First-principles data

Gd2ZrO5 (space group No. 63), (001) slab, 10.9 Å thick film by SevenNet-l3i5 (machine-learned potential) → surface energy σ 1.07 J m-2
CdInGaO4 (space group No. 8), neutral In vacancy defect (6-fold site), simulation box of 28 atoms by BEEF-vdW → computed max. energy gap near E_F 0.626 eV, computed gap between the highest occupied and lowest unoccupied levels 0.000 eV
Sc3Se2S (space group No. 71), (001) slab, 22.8 Å thick film by HISS → E_vac − E_F 2.97 eV
Sr5Ca2 (space group C2/c), (100) surface, 9.1 Å film by r2SCAN → average nearest-neighbor distance 4.050 Å, separation of the film's two opposite outermost atomic planes 7.948 Å, shortest interatomic contact 4.023 Å
Ta2RuNiSn2 (space group I-42d), (110) surface, 4.3 Å film by r2SCAN → ionization potential (IP) 4.38 eV
Pt8In2P (space group No. 123), neutral antisite In on the Pt sublattice (site 3 of 3), simulation box of 33 atoms by r2SCAN → largest atomic shift in the host crystal 0.231 Å
Na2PdSe2 (space group Cmc21), (100) surface, 7.4 Å film by HISS → ionization potential (IP) 4.14 eV
Nb2VMo (space group No. 216), Zr dopant on a vanadium site, 1 in every 8 substituted by HSE06 → energy of substitution 0.67 eV